DFT results

Q: What does r2SCAN give for TiAuAl (F-43m)?
A: The upper limit of the phonon spectrum is 334 cm^-1, the mean vibrational frequency is 208 cm^-1, the Θ_D from the first moment of the phonon DOS is 399 K, the max. phononic bandgap width is 47 cm^-1, the zero-point energy (ZPE) is 38.7 meV atom⁻¹ and the c_v at 298 K is 0.250 J g⁻¹ K⁻¹.

Q: What does HSE06 with spin–orbit coupling give for valence-band holes in α-bismuth tetratitanate?
A: The peak relaxation-time-normalized power factor at room temperature is 9.5 ×10¹⁰ W/(m K² s), the peak relaxation-time-normalized power factor at 600 K is 16 ×10¹⁰ W/(m K² s) and the peak relaxation-time-normalized power factor at 900 K is 22 ×10¹⁰ W/(m K² s).

Task: estimate the r²SCAN with spin–orbit coupling result for electrons in wulfenite (PbMoO4) (I41/a).
Answer: peak relaxation-time-normalized power factor at room temperature 21 ×10¹⁰ W/(m K² s), peak relaxation-time-normalized power factor at 600 K 36 ×10¹⁰ W/(m K² s) and peak relaxation-time-normalized power factor at 900 K 43 ×10¹⁰ W/(m K² s)

Task: estimate the r²SCAN with spin–orbit coupling result for valence-band holes in CdZnSeS (P3m1) (remark: The undoped crystal's own electrons and holes change the coefficient by 10 μV/K or more up to 10¹⁸ per cm³ at 900 K, and the second set's often at heavier doping and lower temperature too. Those values hang on the gap, and on giving electrons and holes the same relaxation time. r2SCAN usually makes a gap too narrow. HSE06 gives these bands a gap of 1.53 eV).
Answer: largest ratio of power factor to scattering time at room temperature with a thermopower of at least 100 μV/K in magnitude 4.0 ×10¹⁰ W/(m K² s) and largest ratio of power factor to scattering time at 600 K with a thermopower of at least 100 μV/K in magnitude 17 ×10¹⁰ W/(m K² s)